DFT results

PET-MAD-S 1.6 (machine-learned potential) gives VPd2 in Immm an incompressibility of 184 GPa.
PET-OMat-S (machine-learned potential) predicts that FeNi4Pt in Amm2 has an incompressibility of 183 GPa.
PET-OMat-S (machine-learned potential) gives Zr8Rh2FeNi in P4212 (2 + 2 superlattice) an incompressibility of 111 GPa.
PET-OMat-S (machine-learned potential) gives Y2AgMg in Fm-3m an incompressibility of 50 GPa.
SevenNet-0 (machine-learned potential) predicts that HfTiO in P2/m ((1,1) superlattice) has an incompressibility of 224 GPa.
DFT-PBEsol predicts that NbVFe in P4/mmm ((1,1) superlattice) has an incompressibility of 203 GPa.
PET-OMat-S (machine-learned potential) predicts that Y2Co3RuSi2Ge2 in Pmm2 ((1,1) superlattice) has an incompressibility of 134 GPa.
As measured, Au (fcc, Fm-3m) has a bulk modulus of 173 GPa. EAM (force field) gives 2H-Au an incompressibility of 166 GPa.